Calculations on an N dangling bond (backed by three Ga) with added H near the interface of SiO2 on the polar faces of Al0.25Ga0.75N (1.1 Å into the Al0.25Ga0.75N from interface 2, the N face, (000-1), of Al0.25Ga0.75N against SiO2) with r²SCAN (remark: one site in one model; a lower structure may be missing; not checked against measurements) yield a binding energy (positive if bound) relative to interstitial H 4.8 Å into the Al0.25Ga0.75N (Fermi level at the VBM of Al0.25Ga0.75N) of 2.10 eV, a binding energy (positive if bound) relative to interstitial H 4.8 Å into the Al0.25Ga0.75N (Fermi level at mid-gap of Al0.25Ga0.75N) of 3.52 eV and a binding energy (positive if bound) relative to interstitial H 4.8 Å into the Al0.25Ga0.75N (Fermi level at the CBM of Al0.25Ga0.75N) of 2.42 eV.